Computed values

WC predicts that ordered Al0.25In0.75N (Pm-3m, No. 221) (remark: doubtful: it includes the strain energy of another functional's geometry) has a mixing energy relative to AlN and InN in the Fm-3m structure of 184.0 meV/atom.

PBE gives AlInN2 (P4/mmm) a mixing energy relative to AlN and InN in the Fm-3m structure of 296.5 meV/atom.